At the TM level, a substitutional Co impurity at the Cu site (CoCu) in stannite CdCu2GeTe4 (1 in every 8 substituted) (remark: doubtful: the moment doesn't fit the electron count, so bands are partly filled on this k-mesh) shows a net spin moment of the cell of 2.371 μB and a largest spin moment on one atom of 1.949 μB.

At the DFT (PBEsol) level, a neutral Se-on-S antisite defect (SeS) (site 3 of 3) in ordered PbS0.875Se0.125 (#65) (supercell of 32 atoms) shows a mean outward shift of the defect site's first shell of neighbours of 0.048 Å and a largest shift of a host atom of 0.064 Å.